compound & system & functional & remark & Sr segregation energy relative to the central layer of the film, negative for favorable segregation [eV per Sr] \\
\hline
slab model of the monoclinic Hf$_{0.5}$Zr$_{0.5}$O$_2$ (-111) surface (P21/c, free-standing, 6 cation layers) & Hf and Zr in alternate planes, with 2 H2O taken up on each face, doped with 1 Sr for Hf and 1 O vacancy per 44 Å² cell, dopants in the second cation layer at the face with the higher vacuum level before doping & LDA on r2SCAN+rVV10 geometries & the same calculation in r2SCAN+rVV10 missed its lab check & -0.303 \\